{"formula": "ZrMoN", "sg": "#129", "xc": "anisotropic Eliashberg theory in r2SCAN", "superconducting temperature by anisotropic Eliashberg theory in r2SCAN, with any correction for spin-orbit coupling [K]": 1.9}
{"formula": "Sc4Pd3Cu", "sg": "P4/mmm", "xc": "anisotropic Eliashberg theory in r2SCAN", "superconducting temperature by anisotropic Eliashberg theory in r2SCAN, with any correction for spin-orbit coupling [K]": 1.0}
{"formula": "Ti₆O", "sg": "#163", "xc": "anisotropic Eliashberg theory in r2SCAN", "superconducting temperature by anisotropic Eliashberg theory in r2SCAN, with any correction for spin-orbit coupling [K]": 1.6}
{"formula": "V₃GaC", "sg": "#63", "xc": "anisotropic Eliashberg theory in r2SCAN", "superconducting temperature by anisotropic Eliashberg theory in r2SCAN, with any correction for spin-orbit coupling [K]": 2.3}
{"formula": "Ti₄ON₃", "sg": "#221", "xc": "anisotropic Eliashberg theory in r2SCAN", "superconducting temperature by anisotropic Eliashberg theory in r2SCAN, with any correction for spin-orbit coupling [K]": 23.5}
{"formula": "silver subfluoride (Ag₂F)", "sg": "#164", "xc": "anisotropic Eliashberg theory in r2SCAN", "superconducting temperature by anisotropic Eliashberg theory in r2SCAN, with any correction for spin-orbit coupling [K]": 0.0}
{"formula": "ScTi4N5", "sg": "Immm", "xc": "anisotropic Eliashberg theory in r2SCAN", "superconducting temperature by anisotropic Eliashberg theory in r2SCAN, with any correction for spin-orbit coupling [K]": 8.9}
{"formula": "Sc₆S₅", "sg": "#12", "xc": "anisotropic Eliashberg theory in r2SCAN", "superconducting temperature by anisotropic Eliashberg theory in r2SCAN, with any correction for spin-orbit coupling [K]": 0.2}
{"formula": "L12 titanium trialuminide", "xc": "anisotropic Eliashberg theory in r2SCAN", "superconducting temperature by anisotropic Eliashberg theory in r2SCAN, with any correction for spin-orbit coupling [K]": 0.2}
{"formula": "Ti₆C₃O₂", "sg": "#12", "xc": "anisotropic Eliashberg theory in r2SCAN", "superconducting temperature by anisotropic Eliashberg theory in r2SCAN, with any correction for spin-orbit coupling [K]": 0.0}
{"formula": "Ba₇Cu₅", "sg": "#12", "xc": "anisotropic Eliashberg theory in r2SCAN", "superconducting temperature by anisotropic Eliashberg theory in r2SCAN, with any correction for spin-orbit coupling [K]": 0.5}
{"formula": "Dy₂InGe₂", "sg": "#127", "xc": "anisotropic Eliashberg theory in r2SCAN", "superconducting temperature by anisotropic Eliashberg theory in r2SCAN, with any correction for spin-orbit coupling [K]": 2.2}
{"formula": "NaCl-type scandium monoselenide", "case": "spin-orbit: if heavy", "xc": "anisotropic Eliashberg theory in r2SCAN", "superconducting temperature by anisotropic Eliashberg theory in r2SCAN, with any correction for spin-orbit coupling [K]": 10.8}
{"formula": "Sc2RhAl", "sg": "P4/mmm", "xc": "anisotropic Eliashberg theory in r2SCAN", "superconducting temperature by anisotropic Eliashberg theory in r2SCAN, with any correction for spin-orbit coupling [K]": 5.4}
{"formula": "YTiB4", "sg": "P6/mmm", "xc": "anisotropic Eliashberg theory in r2SCAN", "superconducting temperature by anisotropic Eliashberg theory in r2SCAN, with any correction for spin-orbit coupling [K]": 0.0}
{"formula": "Pr12Ni6Zn", "sg": "Im-3", "xc": "anisotropic Eliashberg theory in r2SCAN", "superconducting temperature by anisotropic Eliashberg theory in r2SCAN, with any correction for spin-orbit coupling [K]": 1.7}